First-principles data

crystal & case & functional & remark & shortest Ni–Al bond [Å] & longest Ni–Al bond [Å] & minimum Ni–Ni bond length [Å] & max. Ni-Ni bond distance [Å] & surface–adsorbate Ni–Cl bond length [Å] \\
\hline
clean NiAl(110) & surface Ni atom (bonded to 5 Al and 4 Ni, and to Cl of the adsorbate; 0.2 Å below the adsorbate-free surface's top heavy atom; one of 2 alike) beside reacted ClF3 (split into Cl (on Al and Ni) and 3 × F (on Al)), coverage 1.08 per nm² & r2SCAN+rVV10 & other products may be lower & 2.37 & 2.57 & 2.69 & 2.91 & 2.38 \\